First-principles data

Formula, Symmetry, Case, Method, Result, lab value
In3 Mg1 Rh1, "Pm-3m, cubic", -, PET-OMat-S (machine-learned potential), formation energy from the elements -0.05 eV atom⁻¹, -
bixbyite In2O3, Ia-3, -0.75% biaxial strain in the (111) plane, HSE06, computed E_gap 2.61 eV, unstrained In2O3 (Ia-3): band gap 2.8 eV (indirect)